Simulation summary

Within DFT-r2SCAN, the (100) surface of HfO2 (Pca21) (polar orthorhombic structure, axes b < c < a, 15.7 Å slab, cut between atomic planes 0.17 Å apart, with O outermost on both sides, reconstructed in a cell of 7.13 × 7.13 Å, on one of the slab's two faces, for the O atom 0.01 Å below the outermost atom) (remark: may depend on the slab's thickness; not fully relaxed) is found to have a Bader effective charge Q of -1.27 e and a minimum O-Hf distance of 1.988 Å.

A (111) slab of InAs (indium arsenide) (F4̄3m, cubic) (one face of a slab cut with steps, 21.2 Å thick, lateral cell 8.64 by 8.64 Å, included angle 60°, As lying 1.35 Å under that face's outermost atom) was studied in DFT-r2SCAN (remark: may depend on the slab's thickness), where its Bader effective charge Q equals -0.81 e and its minimum As-In distance equals 2.682 Å.

Within DFT-r2SCAN, the (01-12) surface of TaN (P-6m2) (WC-type structure, 16.3 Å slab, cut between atomic planes 0.42 Å apart, with N outermost on one side and Ta on the other, reconstructed in a cell of 2.94 × 11.69 Å, on the side cut with N outermost, for the N atom 0.67 Å below the outermost atom) (remark: r2SCAN probably overstates the clean faces' magnetism) is found to have a Bader effective charge Q of -1.60 e, a minimum N-Ta distance of 2.092 Å and a local magnetic moment of 0.00 μB.

A (100) slab of BP (boron phosphide) (F4̄3m, cubic) (18.1 Å slab, cut between atomic planes 1.13 Å apart, with P outermost on one side and B on the other, reconstructed in a cell of 3.21 × 6.41 Å, on the side cut with B outermost, for the B atom 1.78 Å below the outermost atom) was studied in DFT-r2SCAN (remark: may depend on the slab's thickness), where its Bader effective charge Q equals 0.69 e and its minimum B-P distance equals 1.972 Å.

Within DFT-r2SCAN, a (111) slab of ZnSe (zinc selenide) (F4̄3m, cubic) (one face of a slab cut with steps, 19.6 Å thick, lateral cell 8.02 by 8.02 Å, included angle 60°, Se lying 0.81 Å under that face's outermost atom) (remark: may depend on the slab's thickness) is found to have a Bader effective charge Q of -0.85 e and a minimum Se-Zn distance of 2.392 Å.

Within DFT-r2SCAN, a (100) slab of BeSe (beryllium selenide) (F4̄3m, cubic) (Be atom 1.46 Å beneath the outermost atom of a slab with a stepped cut, thickness 18.1 Å, in-plane cell 5.17 Å × 5.17 Å) (remark: may depend on the slab's thickness) is found to have a Bader effective charge Q of 1.61 e and a minimum Be-Se distance of 2.248 Å.

The (10-10) surface of SiO2 (P3121) (α-quartz structure, 17.0 Å slab, a corrugated cut whose sides interlock by 1.15 Å, with O outermost on both sides, reconstructed in a cell of 7.31 × 7.31 Å at 96°, on one of the slab's two faces, for the O atom 1.16 Å below the outermost atom) was studied in DFT-r2SCAN (remark: the slab may have begun to change phase, so it may depend on the thickness; may depend on the slab's thickness), where its Bader effective charge Q equals -1.63 e and its minimum O-Si distance equals 1.627 Å.

A (111) slab of ZrN (zirconium nitride) (Fm3̄m, cubic) (one face of a slab cut with steps, 15.9 Å thick, lateral cell 6.49 by 6.49 Å, included angle 60°, N lying 2.34 Å under that face's outermost atom) was studied in DFT-r2SCAN (remark: r2SCAN probably overstates the clean faces' magnetism), where its Bader effective charge Q equals -2.12 e, its minimum N-Zr distance equals 2.255 Å and its local magnetic moment equals 0.00 μB.

A (001) slab of TiO₂ (titanium dioxide) (P4₂/mnm, tetragonal) (rutile-type, 17.7 Å slab, stepped cut in a 4.60 × 9.19 Å cell, O atom 0.01 Å below the outermost atom) was studied in DFT-r2SCAN (remark: may depend on the slab's thickness), where its Bader effective charge Q equals -1.16 e and its minimum O-Ti distance equals 1.857 Å.

Within DFT-r2SCAN, the (110) surface of SrO (Fm-3m) (16.4 Å slab, with a stepped cut in a cell of 5.16 × 7.30 Å, for the O atom 0.07 Å below the outermost atom) is found to have a Bader effective charge Q of -1.55 e and a minimum O-Sr distance of 2.384 Å.

The (111) surface of CdS (F-43m) (20.4 Å slab, with a stepped cut in a cell of 8.31 × 8.31 Å at 60°, on one of the slab's two faces, for the Cd atom 2.01 Å below the outermost atom) was studied in DFT-r2SCAN (remark: may depend on the slab's thickness), where its Bader effective charge Q equals 0.89 e and its minimum Cd-S distance equals 2.474 Å.

Within DFT-r2SCAN, a (111) slab of FeAl (iron monoaluminide) (Pm3̄m, cubic) (Al atom 0.01 Å beneath the outermost atom of a slab with a stepped cut, thickness 16.4 Å, in-plane cell 4.02 Å × 6.96 Å) (remark: a lower, probably false magnetic state was set aside) is found to have a Bader effective charge Q of 1.49 e and a minimum Al-Fe distance of 2.344 Å.

Within DFT-r2SCAN, the (111) surface of ZrC (Fm-3m) (16.3 Å slab, with a stepped cut in a cell of 6.66 × 6.66 Å at 60°, for the C atom 0.02 Å below the outermost atom) (remark: may depend on the slab's thickness; r2SCAN probably overstates the clean faces' magnetism; the clean faces are a reconstruction, which may need heat to form) is found to have a Bader effective charge Q of -1.00 e.